Simulation summary

Formula  Space group  System  Functional  Result
FeIr2  C2/m, monoclinic  uud state  DFT-PBEsol  calculated band gap 0.00 eV
HfO2Se2Zr  Pmm2, orthorhombic  pressurized to 10 GPa  GW (G0W0 from PBE)  calculated lowest direct bandgap 1.651 eV
BaMg4O6Sr  C2/m, monoclinic  -  DFT-PBEsol  crystallographic density Dx 4.729 g/cm³; average nearest-neighbor distance 2.222 Å; lattice constant a 17.12 Å; unit-cell parameter b 3.233 Å; lattice parameter c 5.613 Å; interaxial angle β in the conventional cell 109.0 deg
Ni3O7Zn  R-3, rhombohedral  -  hybrid DFT (HSE06)  lattice constant a 7.345 Å; lattice parameter c 14.31 Å; crystallographic density Dx 5.266 g/cm³; average nearest-neighbor distance 1.841 Å; distance from zinc to the closest atom in its first coordination shell 1.951 Å; maximum first-shell Zn–neighbour separation r_max 1.989 Å
MnFe2Al3  Cmmm  -  DFT-PBEsol  lattice constant a 4.019 Å; unit-cell parameter b 12.15 Å; lattice parameter c 2.919 Å; crystallographic density Dx 5.770 g/cm³; average nearest-neighbor distance 2.460 Å; distance from manganese to the closest atom in its first coordination shell 2.484 Å
FeNbO3  R-3c  -  DFT-PBEsol  density of electronic states g(E) within roughly 0.2 eV on either side of the Fermi level 0.707 states/eV per atom; spin polarization near EF -91.21 %; largest atomic spin magnetic moment 3.142 μB
CuGa2LiTe4  I-42m, tetragonal  -  DFT (r2SCAN)  mean atomic volume 28.3 Å³ per atom
CdHg4Te5  I-4, tetragonal  -  Stillinger-Weber (force field)  lowest zone-center optical phonon frequency (negative if imaginary) 52.14 1/cm